Computed values

amorphous In-Ga oxide (In:Ga = 3:1), O atom (bonded to 4 In at 2.04 to 2.32 Å), defect-free, quenched sample 8; HSE06 on r2SCAN geometries (remark: such values missed their lab check; a learned potential made the glass); ¹⁷O quadrupolar coupling constant C_Q: -3.44 MHz
Os adatom on Pt(111); r2SCAN+rVV10 (remark: this method missed its lab check on barriers); surface migration energy by the hopping mechanism, easiest direction: 0.359 eV
MoO2Cl2 adsorbed on GaN(10-10), with one F on each top Ga and one H on each top N, not dissociated, surface concentration 1.01E14 cm-2; rev-vdW-DF2//r2SCAN+rVV10 (remark: not checked against measurements; at best metastable, as a reacted form is lower in r2SCAN+rVV10); adsorption energy, negative when adsorption is favourable: -0.77 eV
SiH2 adsorbed on CsCl-type RuSi(110), Ru/Si termination, Si precoverage 14.4 nm⁻², slab area 0.97 × 10⁻¹⁴ cm² per cell; r2SCAN+rVV10//rev-vdW-DF2 (remark: the same calculation in rev-vdW-DF2 missed its lab check on clean surfaces; the surface itself rearranges); formation energy relative to SiH4(g) and H2(g): -0.32 eV; change in adsorbate binding energy from the clean surface (positive = weakened, negative = strengthened): 0.50 eV
monoclinic HfO2 (P21/c), Si on Hf's site next to interstitial Cu, charge 0, spin 1/2, about C1 symmetry, nucleus: O with 1 Cu at 2.08 Å and 3 Hf at 2.11 to 2.17 Å, 2.08 Å from the atom with the most spin; DD-PBE0 on HSE06 geometries (remark: the sign means little, as η is near 1); oxygen-17 quadrupole coupling constant (QCC): -2.09 MHz
Ge(111), with one H on each top Ge atom, after adsorbing 1.6 H per nm², removal of one surface atom as GeH2(g), 1.25 nm² cell; RPBE//r2SCAN+rVV10 (remark: not checked against measurements; a rebuilt layer, which a real surface needn't reach; an upper bound); lowest-energy removal cost among the sites examined, any ligands taken off the surface: 2.51 eV
Ge dangling bond back-bonded to three O atoms near the GeO2/Ge(001) interface, 3.7 Å into the amorphous GeO2 from interface 2, total charge 0, reaction: Ge-H + HCl → Ge-Cl + H2; HISS (remark: one path at one site in one model; not checked against measurements); transition-state energy relative to the isolated neutral passivated site and gas-phase HCl: 2.68 eV; energy of the reaction end point, taking the isolated charge-neutral passivated site plus HCl(g) as zero: 0.37 eV; ΔE_rxn (separated reactants → separated products): 0.11 eV
Ni at the CSL interface of Cu(111) with two graphene layers, one solute atom per 0.66 nm², matched at 12:13 surface cells, rotated by 16.1°, graphene strained by -1.5% and -1.5%; r2SCAN+rVV10 (remark: not checked against measurements; an idealized interface, with no sites tried inside the graphene); free-surface segregation energy from a substitutional site in bulk Cu (negative if bound) (solute on the graphene fracture surface): 3.74 eV
hydroxylated α-cristobalite SiO2(101) (single silanols, 4.9 OH/nm²), band of the antisymmetric C-H stretch of CH3 bonded to N (the higher in wavenumber of 2 such; 10 modes per cell) at the reacting site after the step Al-O-H* + Hf(NMe2)4 → Al-O-Hf(NMe2)3* + HNMe2 (earlier: AlMe3 monomer binds at O-H and loses Me as CH4, then H2O replaces the grafted group's Me with OH, releasing CH4 (twice)), computational cell 1.6 nm² in area; r2SCAN+rVV10 (remark: such values missed their lab check in r2SCAN+rVV10; the product may have lower forms); intensity-weighted centroid of the harmonic frequencies: 3019 1/cm; Morse estimate of the anharmonic vibrational wave number: 2889 1/cm; harmonic wavenumber ν̃ of the deuterated analogue (D instead of H): 2235 1/cm
amorphous SrTiO3, reaction Ti-O + NH3 → Ti-NH2 + H-O of one molecule with one Ti-O bond, at one 1.83 Å bond picked as typical, with the attacked Ti bonded to 5 O, and the leaving O to 2 Ti and 2 Sr at angles of 90°, 94° and 129° to the bond; PBE0-D3(BJ) on r2SCAN+rVV10 geometries (remark: a learned potential made the glass; the attacked bond doesn't fully break); calculated transition-state band gap at Γ: 5.52 eV; calculated zone-center band gap of the reacted supercell: 5.36 eV
wurtzite AlN (P63mc), C on N's site next to Mg on Al's site, charge -1, spin 1/2, about C3v symmetry, nucleus: Mg with 3 N at 2.01 to 2.02 Å and 1 C at 2.16 Å, part of the defect, 2.16 Å from the atom with the most spin; DD-PBE0 on HSE06 geometries (remark: the isotropic part lacks core polarization); isotropic part of the ²⁵Mg hyperfine tensor: -13.7 MHz; anisotropic ²⁵Mg hyperfine coupling constant b (A∥ = a + 2b): -3.72 MHz
clean wurtzite ZnO(10-10), ordered monolayer of the sulfonic acid C8H18O3S (R-SO3H → RSO3* + H*, R = octyl, H* on a surface anion), 2.39 molecules per square nanometre, with 2 in the computational cell; BEEF-vdW on rev-vdW-DF2 geometries (remark: not checked against measurements); energy of reaction per attached molecule starting from the unfunctionalised substrate and the gas (negative if downhill): -3.00 eV